First-principles data

Formula & Space group & Functional & Formation energy [eV per atom] \\
\hline
Y5Pt3 & I4/mcm & DFT (r2SCAN) & -1.05 \\
NaTaW₂N₄ & P6₃/mmc, No. 194 & DFT (r2SCAN) & -0.83 \\
MgCdTe₂ & P4̄m2, No. 115 & DFT (r2SCAN) & -0.81 \\
Bi₁₂MoSb₁₁Te₃₆ & P1, No. 1 & r²SCAN+rVV10 & -0.17 \\
TiGe4Te5 & Cm & r²SCAN+D4 & -0.13 \\
Ca3AlAs3 & Pnma & DFT (r2SCAN) & -1.27 \\
NaSr₂₃MnW₇N₃₂ & Cm, No. 8 & r²SCANh & -1.02 \\
Co₁₀Ni₃Si₃₀ & R3̄m, No. 166 & DFT (r2SCAN) & -0.35 \\